Computed values

- Ta8WOsSb2 (Pmm2): r2SCAN+rVV10 formation energy -0.17 eV/atom